{"compound": "ordered BaSe1.5S0.5", "space_group": "Fmm2", "method": "r2SCAN+rVV10", "net moment [μB per atom]": 0.00}
{"compound": "SrYO2I", "space_group": "Cmcm", "method": "DFT-HSE06", "net moment [μB per atom]": 0.00}
{"compound": "LuHfSbTe", "space_group": "R3m", "method": "DFT-PBEsol", "net moment [μB per atom]": 0.00}
{"compound": "LiGaSn", "space_group": "P-6m2", "method": "DFT-r2SCAN", "net moment [μB per atom]": 0.00}
{"compound": "double perovskite Ba2ScSbO6", "method": "DFT-r2SCAN", "net moment [μB per atom]": 0.00}
{"compound": "4H-PbI2", "method": "r2SCAN+rVV10", "net moment [μB per atom]": 0.00}
{"compound": "CuI", "space_group": "P3m1", "method": "r2SCAN+rVV10", "net moment [μB per atom]": 0.00}
{"compound": "Li4Ti11B6O12", "space_group": "P31m", "method": "DFT-r2SCAN", "net moment [μB per atom]": 0.00}
{"compound": "Pd5GaPb", "space_group": "P4/mmm", "method": "DFT-r2SCAN", "net moment [μB per atom]": 0.00}
{"compound": "TaPt3", "space_group": "Pmma", "method": "DFT-r2SCAN", "net moment [μB per atom]": 0.00}
{"compound": "YbIn2Se4", "space_group": "Cccm", "method": "r2SCAN+rVV10", "net moment [μB per atom]": 0.00}
{"compound": "Hg3SbS4Cl", "space_group": "P6_3mc", "method": "r2SCAN+rVV10", "net moment [μB per atom]": 0.00}
{"compound": "elpasolite Cs2KScCl6", "method": "r2SCAN+rVV10", "net moment [μB per atom]": 0.00}
{"compound": "Ca2Nb2O7", "space_group": "Cc", "method": "DFT-r2SCAN", "net moment [μB per atom]": 0.00}
{"compound": "Cs2Te2S", "space_group": "Cc", "method": "r2SCAN+rVV10", "net moment [μB per atom]": 0.00}
{"compound": "Rb2Se2S", "space_group": "Cmc21", "method": "r2SCAN+rVV10", "net moment [μB per atom]": 0.00}
{"compound": "InCrGeS4", "space_group": "P2/m", "method": "DFT-r2SCAN", "net moment [μB per atom]": 0.00}
{"compound": "ThFe2", "space_group": "Fd-3m", "method": "DFT-r2SCAN", "net moment [μB per atom]": 1.25}
{"compound": "TeO2", "space_group": "Pmc2_1", "method": "r2SCAN+rVV10", "net moment [μB per atom]": 0.00}
{"compound": "TiFe3", "space_group": "Fm-3m", "method": "DFT-r2SCAN", "net moment [μB per atom]": 1.35}
{"compound": "SrTh(PO4)2", "space_group": "P-1", "method": "DFT-r2SCAN", "net moment [μB per atom]": 0.00}
{"compound": "Na2TiO3", "space_group": "P2_1/c", "method": "r2SCAN+rVV10", "net moment [μB per atom]": 0.00}
{"compound": "RbZnVO4", "space_group": "P31c", "method": "DFT-r2SCAN", "net moment [μB per atom]": 0.00}
{"compound": "Sc6IrTe2", "space_group": "P-62m", "method": "DFT-PBEsol", "net moment [μB per atom]": 0.00}